DFT results

crystal; symmetry; method; result
RuRhYb2O6; C2/m, no. 12; r2SCAN; density of states at the Fermi level with spin-orbit coupling 0.88 per eV per atom
δ-YH2; Fm-3m; r2SCAN; density of states at the Fermi energy 0.22 per eV per atom